Simulation summary

- aminated monoclinic HfO₂(001) with 3.8 × 10¹⁴ cm⁻² bridging NH₂ and 3.8 × 10¹⁴ cm⁻² bridging OH, surface Hf atom (bonded to 5 O and N, and to N of the adsorbate; 1.1 Å below the adsorbate-free surface's top heavy atom) beside the adsorbed product of the step N-H* + Hf(NMe2)4 → N-Hf(NMe2)3* + HNMe2, coverage = 0.95/nm2: HSE06 ΔSCF on r2SCAN+rVV10 geometries (remark: its lab check passed, but had no case like this; the surface is metastable, as it has a lower form; the product may have lower forms; less sure for a transition metal in a compound) Hf 4f7/2 BE shift from the substrate signal -0.22 eV